First-principles data

crystal	symmetry	case	theory	remark	surface energy γ [J/m^2]
KAsSeO6	P312	(11-20) surface, 7.3 Å film	r²SCAN	-	0.59
Cs1 H1 O1(010) surface	Pnma	8.6 Å film	SevenNet-l3i5 (machine-learned potential)	-	0.23
Al3 Zr2(100) surface	Fdd2	4.8 Å film	LDA	doubtful: it includes the strain energy of another functional's geometry	1.97
ordered Mg0.5Zn0.5Hf2(110) surface	P4/mmm	8.9 Å film	GGA-PBEsol	-	1.85
BaMgCu2	R-3m	(11-20) surface, 4.5 Å film	r²SCAN	-	0.67
La1 Ni1 Pd1 Sb2(100) surface	P4/nmm	4.6 Å film	HSE06	doubtful: it includes the strain energy of another functional's geometry	0.81
O1 Pd1 Sc3(100) surface	I4/mcm	6.0 Å film	GGA-PBEsol	-	1.47
Ge2 O6 Sn1 Zn1(001) surface	C2/c	10.6 Å film	GGA-PBEsol	-	0.46
cerium monoxide(001) surface	Fm-3m	14.8 Å film	MACE-MPA-0 (machine-learned potential)	-	0.93
Na2LiPSe4	I-4	(100) surface, 14.2 Å film	r2SCAN+D3(BJ)	doubtful: it includes the strain energy of another functional's geometry	0.34
L21 ScPd2Ga(110) surface	-	6.7 Å film	HSE06	doubtful: it includes the strain energy of another functional's geometry	1.27
WMo10	C2/m	(100) surface, 4.8 Å film	EAM (force field)	-	2.34
Au2 Cu8 Ge1(100) surface	C2/m	12.6 Å film	MACE-MPA-0 (machine-learned potential)	-	0.92
In1 Sb1 Sn1(11-20) surface	P3m1	10.7 Å film	rMS-RPBEl	doubtful: it includes the strain energy of another functional's geometry	0.36
Au4 Y1 Zn3(10-10) surface	R-3m	5.1 Å film	GGA-PBEsol	-	1.02
Mg1 Ru2 V1(110) surface	P4/mmm	8.4 Å film	GGA-PBEsol	-	2.43
Th1 Zn4(100) surface	I4/mmm	6.3 Å film	r²SCAN	-	1.47
Ag2 Al1 Ba1 Se4(100) surface	I222	10.4 Å film	r2SCAN+SOC	doubtful: it includes the strain energy of another functional's geometry	0.38
GaSiO3	P-31m	(11-20) surface, 7.0 Å film	HSE06	-	1.18
Ni1 Ru4 Si5(100) surface	C2/m	11.7 Å film	r²SCAN	-	1.49
Au3Zn	P-6m2	(11-20) surface, 5.8 Å film	GGA-PBEsol	-	1.08
Al1 Cu2 Pt1 Sc4(11-20) surface	R-3m	11.5 Å film	HSE06	doubtful: it includes the strain energy of another functional's geometry	1.39
Cu1 Pd3 Zn1(001) surface	Cmcm	8.1 Å film	HSE06	doubtful: it includes the strain energy of another functional's geometry	1.40
In3Ga2P5	Imm2	(010) surface, 10.1 Å film	r2SCAN+D3(BJ)-ATM	-	0.89
In4 Pd1(101) surface	P4/nbm	8.5 Å film	MACE-MPA-0 (machine-learned potential)	-	0.52
Ni3Sn-type Ni3In(10-10) surface	-	4.6 Å film	BEEF-vdW	doubtful: it includes the strain energy of another functional's geometry	1.22
Pt3 Ti2(001) surface	Cmcm	4.6 Å film	MEAM (force field)	doubtful: the cell's symmetry or starting geometry may have kept it from a lower structure	2.33
hexagonal lanthanum oxide(10-11) surface	-	8.9 Å film	r²SCAN	-	1.21
Co4 Cu1(10-11) surface	R-3m	4.2 Å film	r²SCAN	-	2.45
BaLa3	R-3m	(10-10) surface, 10.8 Å film	r2SCAN+SOC	doubtful: it includes the strain energy of another functional's geometry	0.59
Mo5 Ta2(10-11) surface	R-3m	3.8 Å film	HSE12s	doubtful: it includes the strain energy of another functional's geometry	3.35
Ir7 Rh2(0001) surface	P-31m	13.2 Å film	HSE06	doubtful: it includes the strain energy of another functional's geometry	2.64